Calculated properties

Ga3 Rh1 [P4_2/mnm] by r2SCAN => unscreened plasma frequency 1.82 eV, Fermi velocity vF (rms) 3.77 ×10⁵ m/s, resistivity–mean free path product (ρλ) 59.1 ×10⁻¹⁶ Ω m², lowest free-carrier plasma energy 1.55 eV, ωp,max 2.27 eV, ρ0λ along the best axis 39.1 ×10⁻¹⁶ Ω m²
B1 Ru1 Ta1 [Pbam] by r2SCAN => average Bader volume per Ta atom 12.0 Å³, average Bader volume per Ru atom 15.6 Å³, average Bader volume per B atom 8.6 Å³
Co1 O2 [Pbcn] by r2SCAN+U => principal component of the electric field gradient at the cobalt site -1.79 ×10²¹ V/m², η of the EFG at Co 0.94, magnitude of e²qQ/h at the Co site 18.2 MHz, highest-frequency Co NQR line 3.53 MHz, principal component of the electric field gradient at the oxygen site 2.93 ×10²¹ V/m², η of the EFG at O 0.74
K3 O7 Si2 Y1 [P6_3/mmc] by r2SCAN => principal component of the electric field gradient at the yttrium site -1.93 ×10²¹ V/m², η of the EFG at Y 0.00, principal component of the electric field gradient at the silicon site 2.50 ×10²¹ V/m², η of the EFG at Si 0.00
B2 Mn1 O6 Sr2 [R-3m] by r2SCAN+U => hull distance 24 meV/atom, density 4.41 g/cm³
O4 P1 V1 [P6_3mc] by r2SCAN+U => conduction-band density-of-states effective mass 4.6 mₑ, 300 K effective density of conduction-band states NC 2.5e+20 cm^-3, separation between the lowest conduction band and the next one of the same spin 0.00 eV, hole effective mass 3.6 mₑ, DOS effective mass m*_DOS (holes) 3.7 mₑ, VB effective density of states at 300 K 1.8e+20 cm^-3
V3O5 [P-1] by r2SCAN+U => bulk modulus B 211 GPa [measured: V3O5 (P2/c): bulk modulus 269 GPa (single crystal, isothermal, linear PV fit, diamond anvil cell XRD)]
C1 Fe3 Zn1 [R-3m] by r2SCAN => average Bader volume per Fe atom 11.2 Å³, average Bader volume per Zn atom 13.9 Å³, average Bader volume per C atom 9.2 Å³